First-principles data

Formula	Symmetry	Case	Theory	Result
Sr2RuGeO6	I4/m	-	PBE	total magnetic moment per atom 0.2 Bohr magnetons per atom
BiZnMgI	P3m1	-	r2SCANh	calculated minimum vertical band gap 0.359 eV
Y2Se2HI	Pmm2	biaxial ε_∥ = +1.5%, (010) plane	PET-MAD-S 1.6 (machine-learned potential)	volume 26 A^3/atom
GaInSSe	R3m	biaxial ε_∥ = -0.8%, (0001) plane	PBE+D3	calculated minimum vertical band gap 0.802 eV